{"formula": "non-crystalline In-Zn oxide of metal composition In:Zn = 1:3", "case": "O atom (bonded to 1 In and 3 Zn; 3.89 Å from the defect) at an O vacancy (charge 0; the missing O was bonded to 1 In and 3 Zn; nearest metals Zn at 1.4 Å, Zn at 1.8 Å, In at 2.0 Å, Zn at 2.5 Å and Zn at 3.1 Å)", "xc": "DFT-r2SCAN", "remark": "such values missed their lab check; a learned potential made the glass; the structure isn't a minimum in HSE06", "quadrupole coupling C_Q of ¹⁷O [MHz]": 2.68, "field-gradient asymmetry η": 0.41}
{"formula": "amorphous-phase Ga2O3", "case": "Ga atom (bonded to 5 O; 3.43 Å from the defect) at interstitial H (charge +1; as a hydroxyl; nearest metals Ga at 2.4 Å, Ga at 2.6 Å, Ga at 2.6 Å, Ga at 3.1 Å and Ga at 3.4 Å)", "xc": "DFT-r2SCAN", "remark": "not checked against measurements; a learned potential made the glass; includes a lasting rearrangement of the glass; without the cell's charged background, about 0.2 eV higher per unit of positive charge; with the core hole its sign may differ", "initial-state Ga 1s binding-energy shift (relative to its element's mean in the defect-free film) [eV]": -0.07, "initial-state Ga 1s binding-energy shift (relative to the same atom without the defect) [eV]": 0.06}
{"formula": "substitutional In at a site 1.4 Å below the Mo(100) surface", "xc": "r2SCAN+rVV10 on rescaled rev-vdW-DF2 geometries", "remark": "the same calculation in rev-vdW-DF2 missed its lab check on pure metals", "substitution energy (In taken from gaseous InH3 minus 3/2 H2, Mo returned to solid Mo) [eV]": -1.48, "segregation energy (from the like site 4.6 Å deep, negative if this site is favored) [eV]": -0.69}
{"formula": "hydrogenated amorphous silicon carbonitride (SiCN:H) with 21% H (modelled as Si46N32C26H28)", "case": "reaction Si-N + NH3 → Si-NH2 + H-N of one molecule with one Si-N bond, at one 1.86 Å bond picked as typical, with the attacked Si bonded to 2 N and 2 C, and the leaving N to 3 Si at angles of 117° and 128° to the bond", "xc": "r2SCAN+rVV10", "remark": "the glass is a bond-switching model; other bonds change too; this glass's gap and easiest reactions may be those of defects; counted from a lower form of the glass", "zero-point correction to the energy of the molecule beside the bond before it reacts (relative to the free gas and the empty glass) [eV]": 0.12, "zero-point correction to the reaction energy (from the free gas and the empty glass) [eV]": 0.18}
{"formula": "LiPd", "sg": "P-6m2", "case": "r2SCAN structure", "xc": "DFT-PBEsol", "product ρλ of resistivity and mean free path (constant mean free path, along a) [×10⁻¹⁶ Ω m²]": 8.22, "product ρλ of resistivity and mean free path (constant mean free path, along c) [×10⁻¹⁶ Ω m²]": 34.2, "product ρλ of resistivity and mean free path (constant mean free path, from the conductivity's mean over directions) [×10⁻¹⁶ Ω m²]": 11.0}
{"formula": "Ir", "sg": "Fm-3m, cubic", "case": "[221] tensile deformation with full transverse and shear relaxation", "xc": "DFT-r2SCAN", "true tensile stress (at 1% tensile strain) [GPa]": 6.16, "true tensile stress (at 2.5% tensile strain) [GPa]": 14.3, "true tensile stress (at 5% tensile strain) [GPa]": 25.3}
{"formula": "bare Cu(111) vs. AlN(0001) with θ(NH2) = 0.75 and θ(NH3) = 0.25 per top Al atom", "case": "initial uptake of dichlorobis(cyclopentadienyl)hafnium with no inhibitor, at 10 Pa precursor", "xc": "transition-state theory on optB88-vdW//r2SCAN+rVV10 (no better than guessing on published processes)", "remark": "r2SCAN+rVV10 missed its lab check on sticking probabilities; first steps on ideal surfaces, not a film's selectivity; the limits are for a further step that takes 1 s or no time; this approach missed its lab check on selectivity; uptake on AlN may be too high; uptake on Cu(111) may be too high", "lower limit of log10 of the uptake rate on Cu(111) over that on AlN (150 °C)": 8.2, "lower limit of log10 of the uptake rate on Cu(111) over that on AlN (250 °C)": 4.0, "lower limit of log10 of the uptake rate on Cu(111) over that on AlN (350 °C)": 3.0, "upper limit of log10 of the uptake rate on Cu(111) over that on AlN (150 °C)": 15.4, "upper limit of log10 of the uptake rate on Cu(111) over that on AlN (250 °C)": 12.1, "upper limit of log10 of the uptake rate on Cu(111) over that on AlN (350 °C)": 9.9}
{"formula": "gas-phase EI fragmentation GeH4 + e⁻ → [GeH3]⁺ + H + 2e⁻", "xc": "ωB97M-V//ωB97X-D3(BJ)", "remark": "not checked against measurements", "thermochemical threshold energy at 0 K [eV]": 11.45}